Simulation summary

[optB88-vdW] In2Pd3Zn (space group P4/mmm): density of states within about 0.2 eV of the Fermi level = 0.379 states/eV per atom
[PBEsol] NaZn2GaO4 (space group I-42m), -1% biaxial strain in the (110) plane: energy relative to the unstrained cell = 1.131 meV/atom, mean in-plane stress, positive in tension = -1.460 GPa
[PET-OMat-S+D3(BJ) (machine-learned potential)] orthorhombic HfO2 (hafnium dioxide) (space group Pmn21), +3.38% shear strain between [100] and [010]: energy relative to the unstrained cell = 3.495 meV/atom, shear stress = 2.978 GPa
[r²SCAN] AuInSn (space group F-43m): elastic constant C44 = 16.27 GPa, Poisson's ratio (Hill average) = 0.393, longitudinal speed of sound in a polycrystal = 3.129 km/s, transverse speed of sound in a polycrystal = 1.315 km/s, elastic Debye temperature = 152.6 K